Simulation summary

Li4Br2IClF4 in Amm2 / PBEsol / V/N: 17.3 A^3/atom
MgZnO2 in R3m, +2% (0001) biaxial strain / PBEsol / V/N: 12.2 A^3/atom